DFT results

Task: estimate the MACE-MPA-0 (machine-learned potential) result for AgHg2BSe4 [I-4].
Answer: ΔEf -0.13 eV per atom

Q: What does r2SCAN meta-GGA give for ordered SnS0.25Se0.25Te0.5 [Pmm2]?
A: The ΔEf is -0.31 eV per atom.

Q: What does HSE06 hybrid DFT give for Ir10CoNi [I4/mmm] (remark: doubtful)?
A: The ΔEf is -0.02 eV per atom.

Q: What does HSE06 hybrid DFT give for CuV3Ti2 [R-3m]?
A: The ΔEf is 0.06 eV per atom.

Q: What does PBEsol+SOC give for TaCs3Se2Po2 [Fmm2] (remark: doubtful: it includes the strain energy of another functional's geometry)?
A: The ΔEf is -0.79 eV per atom.

Q: What does r2SCAN meta-GGA give for ordered In0.625Al0.375Sb [Cm]?
A: The ΔEf is -0.24 eV per atom.

Task: estimate the rev-vdW-DF2 result for Ag2SrSiS3Se [P1] (remark: doubtful: it includes the strain energy of another functional's geometry).
Answer: ΔEf -0.90 eV per atom

Task: estimate the r²SCAN+SOC result for Cu3Ru3W2 [Amm2].
Answer: ΔEf 0.16 eV per atom

Task: estimate the rVV10 result for PbSc2S4 [R-3m].
Answer: ΔEf -0.82 eV per atom

Q: What does PBEsol+D3(BJ) give for AgNO3 [R-3c]?
A: The ΔEf is -0.38 eV per atom.
Experimentally, AgNO3 (Pbca) has a formation enthalpy of -124.4 kJ/mol (298 K).

Q: What does HSE06 hybrid DFT give for CuMo2Ti2 [I4/mmm] (remark: doubtful: it includes the strain energy of another functional's geometry)?
A: The ΔEf is -0.08 eV per atom.

Q: What does mBEEF give for B2Al4AsSb5 [P3m1]?
A: The ΔEf is 0.02 eV per atom.